First-principles data

- hydroxylated monoclinic ZrO2(-111), with 4.5 bridging OH per nm², C atom (bonded to O and Co; one of 2 alike) of intact adsorbed CoCp(CO)2, coverage 0.75 per nm²: r²SCAN on r²SCAN+rVV10 geometries (remark: less sure, as electrons probably drifted into a level that the hole pulls down) final-state partial charge on C from Bader analysis, including the charge of the core hole 0.37 e, gain in QTAIM electron population of the adsorbate due to the core hole (exaggerates the charge transfer) 0.12
- gas-phase protolysis Sc(MeCp)3 + CH3OH → Sc(CH3O)(MeCp)2 + MeCpH, MeCpH: 1-methylcyclopentadiene: transition-state theory with Eckart tunneling on ωB97M-V//ωB97X-D3(BJ) (remark: this method missed its lab check on rates; overstated, as the saddle lies below the reactants) log₁₀ reaction probability per collision (100 °C, high-pressure limit) -1.9, log₁₀ reaction probability per collision (200 °C, high-pressure limit) -2.7, log₁₀ reaction probability per collision (300 °C, high-pressure limit) -3.1, log₁₀ reaction probability per collision (400 °C, high-pressure limit) -3.4
- amorphous Ga-Zn oxide (Ga:Zn = 2:1), O atom (neighbours Ga at 1.86 Å (which has 4 O), Ga at 1.87 Å (4 O), Ga at 1.88 Å (4 O)), defect-free, quenched sample 8, 1 eV broadening, energy scale calibrated to ZnO's measured peak: LAK with a full core hole on r²SCAN geometries (remark: not checked against measurements; a learned potential made the glass) O K-edge absorption cross section at the 1st of 2 peaks 1.15 Mb, peak absorption cross section at the oxygen K edge (2nd peak out of 2) 0.41 Mb
- a-InGaZnO (In:Ga:Zn = 1:2:1), O atom (bonded to 2 In, 1 Ga and 1 Zn; to 1 In, 1 Ga and 1 Zn without the defect; 2.58 Å from the defect) at an O vacancy with two H 2.2 and 4.7 Å away (charge +2; as one H on metal and a hydroxyl; the missing O was bonded to 2 In, 1 Ga and 1 Zn; the metals nearest to the vacant site are Zn at 2.0 Å, Ga at 2.1 Å, In at 2.5 Å, In at 2.9 Å and Ga at 3.2 Å): HSE06 on r²SCAN geometries (remark: such values missed their lab check; a learned potential made the glass) nuclear quadrupole coupling constant C_Q of ¹⁷O 1.73 MHz
- an O vacancy with added H near the interface of amorphous Hf0.5Zr0.5O2 on amorphous SiO2, 1.2 Å into the amorphous Hf0.5Zr0.5O2 from interface 1: hybrid DFT (HSE06) (remark: one site in one model; not checked against measurements) Eb (positive if bound) vs. interstitial H 4.5 Å into amorphous Hf0.5Zr0.5O2, EF at the conduction band minimum of amorphous Hf0.5Zr0.5O2 -1.37 eV
- m-HfO2(-111), bare before treatment, with S on O sites at 0.8 nm⁻², recoil ejection of S from the surface, outward normal impulse on an outermost sulfur atom bound to the surface via 3 hafnium neighbors, 1.31 nm² simulation cell at 0 K: DFT (r2SCAN) (remark: on a coarse k-mesh that may miss the band edges) calculated Eg (slab, before recoil) 4.38 eV
- germanium, substitutional S atom (S_Ge), charge state +2, free-carrier scattering neglected, defect concentration 1 × 10²⁰ cm⁻³: PBEsol (partly with r²SCAN force constants) + T-matrix and Boltzmann transport (remark: the same calculation in r2SCAN missed its lab check on dopants that give free carriers; from a small supercell, whose images affect the defect strongly; the host's gap nearly or wholly closes in this functional; the force constants are rough; sensitive to a small gap between the defect's levels) mean defect scattering rate of 0.5 THz phonons 0.031 ns⁻¹, mean defect scattering rate of 1 THz phonons 0.48 ns⁻¹, mean defect scattering rate of 1.5 THz phonons 2.9 ns⁻¹, mean defect scattering rate of 2 THz phonons 25 ns⁻¹, mean defect scattering rate of 3 THz phonons 21 ns⁻¹, mean defect scattering rate of 4 THz phonons 20 ns⁻¹
- hydroxylated anatase TiO2(001) at a terminal OH coverage of 4.7 nm⁻², C atom (bonded to 3 H and C; one of 3 alike) of intact adsorbed NEt3, adsorption density 0.78 nm⁻²: PBEsol ΔSCF on r²SCAN+rVV10 geometries (remark: the real surface's full reconstruction is left out; at best metastable, as a reacted form is lower) C 1s core ionization energy (relative to the vacuum level of the surface with no adsorbate, calibrated using one experimental peak) 289.99 eV
- aluminium nitride, Mg-Zr pair (Mg_Al–Zr_Al), ground-state configuration in each charge state: HSEsol (remark: not checked against measurements) relaxation volume (charge state -1, electron reservoir at the VBM) 13.5 Å³, relaxation volume for q = -1, EF at the CBM 6.7 Å³, rate of change of the formation energy with equibiaxial tensile strain in (001), charge -1, Fermi level at the top of the valence band -508 meV/%, strain derivative of the defect formation energy for uniaxial stress along [100] (tensile strain positive), charge state -1, EF at the VBM, minimum over defect orientations -184 meV/%, upper limit over orientations of the formation energy vs. tensile strain slope, uniaxial stress along [100], charge -1, Fermi energy at the valence band edge -168 meV/%
- aqueous [Ba(C2HO4)(H2O)7]⁺, tricapped trigonal prismatic, singlet, ligand bound by 2 carboxyl O, protonated at carboxyl O; ligand, in any protonation state: oxalate: B3LYP-D4/C-PCM with no outer waters highest harmonic frequency 3852 cm-1
- InAlP2 in space group P-4m2 doped to 6.8×10²⁰ cm⁻³ with C on the P sublattice (3.12% of sites), non-SOC calculation, ordered alloy host at its undoped r2SCAN lattice constants, periodic neutral impurity array: HSE06 on r²SCAN geometries (remark: not checked against measurements) number of free holes per dopant atom 1, calculated forbidden energy gap of the dopant-free host 2.266 eV
- bare Cu(111), surface Cu atom (bonded to H and 9 Cu; level with the adsorbate-free surface's top heavy atom; one of 3 alike) beside the adsorbed product of the step Me* → CH2* + H* (earlier: Me is adsorbed alone), coverage 1.14 per nm²: r²SCAN+rVV10 (remark: the product may have lower forms) bonded Cu–H distance 1.73 angstrom, shortest Cu–Cu bond length 2.50 angstrom, d_max(Cu–Cu) 2.55 angstrom
- ZrO2 (polar orthorhombic, No. 29) doped with Sc on 6.25% of cation sites and H on 3.12% of anion sites, fully relaxed, one Zr30Sc2O62H2 SQS, uniform switching through the tetragonal P4_2/nmc structure: r²SCAN+rVV10 mean anion displacement between the two polarization states, relative to the cations 0.565 angstrom, effective anion charge averaged over the switching path -1.90 e
- single interstitial Ga atom in a-Ni60Nb40, relaxation started from the biggest holes in the network, averaged over sites: RPBE on r²SCAN geometries (remark: the same calculation in r2SCAN missed its lab check; a learned potential made the glass; single hops understate the barrier to diffusion) smallest single-jump activation barrier 1.10 eV
- molybdenum (211) surface, bare before adsorption, with 1.0 × 10¹⁴ S atoms/cm² adsorbed, 0.97 nm² supercell: r²SCAN+rVV10 (remark: from a provisional projection; r2SCAN+rVV10's magnetism here may be an artefact) mean ICOHP in the starting surface of the molybdenum–molybdenum back bonds that remain intact, surface Mo subsequently bonded to 1 added S -2.32 eV, final-state average ICOHP of the unbroken back bonds to Mo of surface Mo atoms having 1 added S neighbours -2.19 eV
- LiRh3 [Imm2]: RPBE (remark: not checked against measurements) ρ₀λ product along a (constant mean free path approximation) 4.86 ×10⁻¹⁶ Ω m², ρ₀λ product along b (constant mean free path approximation) 9.90 ×10⁻¹⁶ Ω m², resistivity–mean free path product for transport along c, constant-λ approximation 7.18 ×10⁻¹⁶ Ω m², direction-averaged ρ₀λ product (constant mean free path approximation) 6.73 ×10⁻¹⁶ Ω m²